Zn₂CdMgTeSe₃ [Cm] (shear strain of +1.5% between the [010] and [001] directions) was studied in PET-MAD-S 1.6+D3(BJ) (machine-learned potential), where its energy relative to the unstrained cell equals 0.379 meV/atom and its shear stress equals 0.329 GPa.

CdPb₃Se₄ [C2/m] (under biaxial strain of -0.75% in the (010) plane) was studied in r²SCAN, where its energy relative to the unstrained cell equals 0.865 meV/atom and its mean in-plane stress, positive in tension equals -0.674 GPa.

Within mBEEF, PtIr₂Ti₃ [P4/mmm] (under biaxial strain of +1.2% in the (001) plane) (remark: doubtful) is found to have an energy relative to the unstrained cell of 4.651 meV/atom.

Within r²SCAN, Hg₄MgS₄Se [R3m] (under biaxial strain of +1.6% in the (0001) plane) is found to have an energy relative to the unstrained cell of 3.819 meV/atom and a mean in-plane stress, positive in tension of 1.458 GPa.

Within r²SCAN, SiSn [P-6m2] (+2% (0001) biaxial strain, out-of-plane dimension fixed) is found to have an energy relative to the unstrained cell of 10.59 meV/atom and a mean in-plane stress, positive in tension of 2.997 GPa.

GaZn₂AgSe₄ [I-42m] (uniaxial [110] strain of +2.4%) was studied in r²SCAN+D4, where its energy relative to the unstrained cell equals 2.716 meV/atom and its uniaxial stress, positive in tension equals 1.542 GPa.

RhAgRb₂H₆ [P-3m1] (under biaxial strain of -4.5% in the (0001) plane) was studied in r²SCAN, where its energy relative to the unstrained cell equals 10.84 meV/atom and its mean in-plane stress, positive in tension equals -2.624 GPa.

Within vdW-DF-C09, Al₃NPAs [Imm2] (uniaxial [010] strain of -1%) is found to have an energy relative to the unstrained cell of 0.739 meV/atom and a uniaxial stress, positive in tension of -1.370 GPa.

Within LDA, AlGa₃Sb₄ [Amm2] (ε = +2.4% along [001], all other strain components zero) is found to have an energy relative to the unstrained cell of 4.353 meV/atom and a uniaxial stress, positive in tension of 2.056 GPa.

Within LDA, cubic antiperovskite SnSr₃O (under biaxial strain of +2.4% in the (001) plane) is found to have an energy relative to the unstrained cell of 10.27 meV/atom and a mean in-plane stress, positive in tension of 2.595 GPa.

Within r²SCAN, Sn₂Pb₃SeTe₄ [I4mm] (uniaxial [100] strain of +1.2%) is found to have an energy relative to the unstrained cell of 0.747 meV/atom and a uniaxial stress, positive in tension of 0.610 GPa.

laitakarite (Bi4Se3) [R-3m] (-3% uniaxial strain along [1-100]) was studied in r²SCAN+D3(BJ)-ATM, where its energy relative to the unstrained cell equals 3.791 meV/atom and its uniaxial stress, positive in tension equals -1.196 GPa.

Within rVV10, InSbS₃ [C2/m] (+1% (100) biaxial strain, out-of-plane dimension fixed) is found to have an energy relative to the unstrained cell of 1.678 meV/atom and a mean in-plane stress, positive in tension of 1.037 GPa.

Within PBEsol, weberite-type La3TaO7 [Cmcm] (+1% uniaxial strain along [100]) is found to have an energy relative to the unstrained cell of 0.803 meV/atom and a uniaxial stress, positive in tension of 1.769 GPa.

Within PBEsol, magnesium oxide (MgO) (uniaxial [111] strain of +1.5%) is found to have an energy relative to the unstrained cell of 2.140 meV/atom and a uniaxial stress, positive in tension of 4.954 GPa.

Hf3Ge3N8 [R-3m] (+1.5% biaxial strain in the (11-20) plane) was studied in r²SCAN, where its energy relative to the unstrained cell equals 6.490 meV/atom and its mean in-plane stress, positive in tension equals 5.881 GPa.

Within r²SCAN+D3(BJ), 3R-MoS2 [R3m] (+3% uniaxial strain along [0001]) is found to have an energy relative to the unstrained cell of 1.698 meV/atom and a uniaxial stress, positive in tension of 1.158 GPa.

3R-tungsten disulfide (under biaxial strain of +2.4% in the (0001) plane) was studied in rev-vdW-DF2, where its energy relative to the unstrained cell equals 17.13 meV/atom and its mean in-plane stress, positive in tension equals 6.414 GPa.

Within PET-OMat-S (machine-learned potential), TiSi₃C₄ [P3m1] (uniaxial [1-100] strain of +1.6%) is found to have an energy relative to the unstrained cell of 3.236 meV/atom and a uniaxial stress, positive in tension of 5.731 GPa.

Ni₅Zr [Cmmm] (uniaxial [010] strain of -0.8%) was studied in EAM (force field), where its energy relative to the unstrained cell equals 0.179 meV/atom and its uniaxial stress, positive in tension equals -0.609 GPa.

wurtzite MgTe [P63mc] (+1.5% biaxial strain in the (0001) plane) was studied in LAK, where its energy relative to the unstrained cell equals 3.326 meV/atom and its mean in-plane stress, positive in tension equals 1.016 GPa.

Within r²SCAN, Hg₂Mg₂Se₃Te [R3m] (under biaxial strain of -1% in the (11-20) plane) is found to have an energy relative to the unstrained cell of 1.298 meV/atom and a mean in-plane stress, positive in tension of -0.707 GPa.

MgRbH₂F [P4/mmm] (ε = +2.25% along [110], all other strain components zero) was studied in r²SCAN+D4+SOC, where its energy relative to the unstrained cell equals 1.966 meV/atom and its uniaxial stress, positive in tension equals 2.017 GPa.

PtCaAs₂O₈ [C2/m] (under biaxial strain of -1% in the (001) plane) was studied in PBEsol, where its energy relative to the unstrained cell equals 0.926 meV/atom and its mean in-plane stress, positive in tension equals -1.133 GPa.